Calculations on thermally activated ALD of Ir on the (111) face of iridium by dosing Ir(EtCp)(1,3-cyclohexadiene), then CH3CH2I and finally H2 in each cycle (doses: 10 Pa for 2 s then 100 Pa for 10 s then 100 Pa for 10 s, with 5 s purges, chd: 1,3-cyclohexadiene) with a mean-field microkinetic model on r²SCAN+rVV10//rev-vdW-DF2 (worse than guessing on published processes) (remark: this model missed its lab check; the model has no sink for the precursor's carbon, so any that stays limits growth) yield a lowest temperature of the ALD window (scanned from 50 to 400 °C) of 375 °C.

Calculations on thermal ALD of RhSi on silicon-terminated RhSi(011) (MnP structure type, b < a < c) with RhF6 as the precursor followed by Si2H6 as the co-reactant (doses: 10 Pa for 2 s then 100 Pa for 10 s, with 5 s purges) with a mean-field microkinetic model on optB88-vdW//rev-vdW-DF2 (worse than guessing on published processes) (remark: this model missed its lab check; some by-products' volatility is assumed; saturation is unsure, as dense layers rebuild the surface; a dose's limit may be the assumed depth at some temperatures) yield a lowest temperature of the ALD window (scanned from 50 to 400 °C) of 50 °C and a highest temperature of the ALD window (scanned from 50 to 400 °C) of 400 °C.